Computed values

According to DFT-PBEsol, wurtzite AlN co-doped with Mg (16.7% of cation sites) and Hf (16.7% of cation sites) ((0001)-oriented film at +3% epitaxial strain, biaxial, one Al32Mg8Hf8N48 special quasirandom structure, uniform switching through the hexagonal layered (h-BN-type) phase) (remark: the same calculation in r2SCAN+rVV10 missed its lab check; real films switch at far lower fields) has an intrinsic coercive field from the path's steepest slope (forward) of 8.5 MV/cm and an intrinsic coercive field from the path's steepest slope (backward) of 7.9 MV/cm.

According to RPBE//rev-vdW-DF2, AlCl3* → AlCl2* + Cl* on Al-precovered Al/Ir-terminated IrAl(110) (3.9 Al/nm²) (slab area 1.02 × 10⁻¹⁴ cm² per cell) (remark: the clean surface's value is doubtful) has an energy of the transition state less that on the clean surface, both relative to the gas of -0.17 eV.

At the DFT-HSE06 level, a substitutional S impurity neighboring a substitutional C impurity in diamond-cubic Ge (space group Fd-3m) (at the measured lattice, charge +1, C3v symmetry, local vibrational mode: the highest of 2, 2-fold degenerate) shows a harmonic wavenumber (64-site cell, one k-point) of 645 cm-1.

At the r²SCAN+rVV10 level, OH-terminated a-Ta2O5 with 0.8 HCl/nm² adsorbed (rearranged structure) (periodic surface cell, 1.27 nm² in area) (remark: one patch of a glass that a learned potential made; the starting surface has a lower form) shows a number of broken back bonds in the cell of 0.

According to DFT-r2SCAN, an Ir atom dissolved interstitially in amorphous La2O3 (q = -1, midgap Fermi level, mean over the most stable site in each supercell) (remark: not checked against measurements; a learned potential made the glass; charge or spin leaves the guest in some cells; an electronic state is unsure; the glass settled further in some cells) has a solution energy (against bulk Ir) of 2.80 eV and a solution energy (against a free Ir atom) of -4.31 eV.

According to rev-vdW-DF2//r²SCAN+rVV10, the etch step (*N)2Si(OH)2 + H2O(g) + H2O(g) → (*N)Si(OH)3 + *NH + H2O(g) (H2O breaking the Si-N back bond, with a second H2O as the proton's relay; once the site has reacted with 1 H2O; the site also has a dative bond to *NH2) on β-Si3N4(0001) with 6.0 × 10¹⁴ OH/cm² and 6.0 × 10¹⁴ NH/cm² (simulation box with 1.50 nm² in-plane area) (remark: not checked against measurements; includes the relief of any strain from the step before; the surface is metastable, as it has a lower form) has a reaction energy (from the separated reactants to the separated products) of 0.20 eV and a reaction energy (from the separated reactants to the adsorbed products, before desorption) of -0.22 eV.

At the ωB97M-V/SMD//B3LYP-D4 level, the aqueous cleavage of the Nb-O bond of NbO(OH)2-ONbO(OH)2 (a cluster model of Nb2O5) by H2O2 (keeping its O-O bond) (3 further explicit waters, etchant at 1 mol/L, a path on which the metal first binds the new group) (remark: this method missed its lab check; no saddle was found, so a constrained structure stands in for it; includes the metal's uptake of water; the metal may hold too few waters; forms with a further bridge, which can be much lower, were left out) shows a Gibbs energy of the fourth transition state relative to the separated reactants (Nb-O breaks, 25 °C) of -18.0 kJ/mol.

According to DFT-HSE06, chlorine incorporated in place of oxygen in an amorphous oxide of In, Ga and Zn in the atomic ratio 4:2:3 (remark: a learned potential made the glass; not checked against measurements; a lower hop is often missed; one hop doesn't show how mobile it is) has a standard deviation over sites of the lowest single-hop barrier (charge +1, Cl moves to another place) of 0.52 eV.

At the harmonic transition-state theory on optB88-vdW//rev-vdW-DF2 level, the reaction Ti(N(CH3)2)2Cl2* → Ti(N(CH3)2)2Cl* + Cl* on Si/Ti-terminated C54-TiSi2(131) (axes a < b < c) (remark: the same calculation in rev-vdW-DF2 missed its lab check on barriers; the saddle has no imaginary mode on a rigid slab; it probably has a faster way to split) shows a log10 of the forward rate constant in s⁻¹ (200 °C) of 8.2, a log10 of the forward rate constant in s⁻¹ (300 °C) of 9.1, a log10 of the forward rate constant in s⁻¹ (400 °C) of 9.7, a log10 of the backward rate constant in s⁻¹ (300 °C, per site at unit coverages) of -1.1 and a log10 of the reaction probability per collision from the gas (300 °C) of 0.0.

At the RPBE//rev-vdW-DF2 level, the reaction Ir(acac)(CO)2* + H* → Ir(CO)2* + Hacac* on Ir(100) (Hacac: acetylacetone (enol), acac: acetylacetonate) (remark: this method puts whole depositions too far uphill) shows a reaction energy (each species adsorbed separately) of -0.55 eV.

At the r²SCAN molecular dynamics level, one impact of a neutral 50 eV Ar atom on H-passivated 2×1 Si(100) surface with each dimer atom capped by a single H (θ = 55°, impact parameters 1.74 Å to H at 1.4 Å above the top and 0.54 Å to H at 1.4 Å above the top, T = 0 K, depth z positive into the slab from the highest host atom, z < 0 above it) (remark: one trajectory, not a mean) shows a depth of the projectile (at 0.8 fs) of -4.20 Å, a depth of the projectile (at 5 fs) of -3.82 Å, a depth of the projectile (at 9.2 fs) of -3.45 Å, a depth of the projectile (at 13.4 fs) of -3.08 Å, a depth of the projectile (at 17.6 fs) of -2.72 Å and a depth of the projectile (at 21.9 fs) of -2.37 Å.

At the r²SCAN on HSE06 geometries level, F on O's site next to Sc on Zr's site in monoclinic ZrO2 (space group P21/c) (charge +1, spin 1/2, on the O site with 3 Zr at a mean 2.09 Å, about C1 symmetry, nucleus: O with 3 Zr at 2.04 to 2.22 Å, 2.69 Å from the atom with the most spin) (remark: in a test radical the isotropic part was over 25% off the all-electron value) shows an isotropic ¹⁷O hyperfine coupling a of -15.5 MHz and an axial ¹⁷O hyperfine coupling b (A∥ = a + 2b) of -14.3 MHz.

At the HSE06 on r²SCAN geometries level, an O atom (bonded to 2 Ga and 1 Zn; 3.24 Å from the defect) at an O vacancy holding two H (charge 0; as two H on metals; the missing O was bonded to 1 Ga and 3 Zn; nearest metals Ga at 1.8 Å, Zn at 2.1 Å, Zn at 2.2 Å, Zn at 3.1 Å and Zn at 3.2 Å) in a-GaZnO (Ga:Zn = 1:2) (remark: such values missed their lab check; a learned potential made the glass; includes a lasting rearrangement of the glass) shows a quadrupole coupling C_Q of ¹⁷O of 5.95 MHz.

At the r²SCAN with HSE06 band edges level, substitutional Cr on the Mg site in ordered Mg0.125Zn0.875Se (space group F-43m) (atomically ordered alloy, growth limit most favourable to defect formation, chromium and magnesium chemical potentials of 0 and -1.47 eV, respectively, measured from the elements) (remark: not checked against measurements) shows a formation energy with Fermi level at valence band top (charge +2) of -0.35 eV, a formation energy with Fermi level at valence band top (charge +1) of -0.16 eV, a formation energy with Fermi level at valence band top (charge 0) of 0.78 eV, a formation energy with Fermi level at valence band top (charge -1) of 2.97 eV and a formation energy with Fermi level in mid gap of 0.78 eV.

At the r²SCAN+rVV10//rev-vdW-DF2 level, the surface dissociation step SiH3I* + * → SiH2I* + H* on Co/Si-terminated CoSi2(110) (remark: the same calculation in rev-vdW-DF2 missed its lab check; it probably has a faster way to split) shows an activation barrier from the adsorbed reactant of 0.02 eV and an energy of the transition state relative to the gas-phase reactant of -1.70 eV.

At the RPBE//rev-vdW-DF2 level, NiCp(NO) adsorbed on Ni-terminated δ-Ni2Si(100) (axes b < a < c) precovered with 7.6 H per nm² (slab area 1.05 × 10⁻¹⁴ cm² per cell) (remark: the same calculation in rev-vdW-DF2 missed its lab check on clean surfaces; the layer rearranges into a higher form than its reference, and a lower one may exist; an adsorbate's ring lies on the surface, and has nearly left its metal) shows a change in adsorption energy from the clean surface (positive if weaker) of 0.52 eV.